Task: estimate the r²SCAN result for HgGa4P4Se (space group R3m).
Answer: volume 22 Å³/atom